DFT results

amorphous MoO3 surface bearing 4.1 OH groups per square nanometer, a model of the native oxide on Mo metal, reaction butanal → butanal* (bound by its C and its O), 1.46 nm² cell by r²SCAN+rVV10 (remark: one patch of a glass that a learned potential made) → length of the new C-O bond in the product 1.45 Å, length of the new O-Mo bond in the product 1.90 Å
amorphous HfO2 surface bearing 6.7 OH groups per nm², reaction O-H* + EtI → O-C2H5* + HI (EtI = iodoethane), 1.19 nm² cell by r²SCAN+rVV10 (remark: one patch of a glass that a learned potential made) → length of the new C-O bond in the product 1.40 Å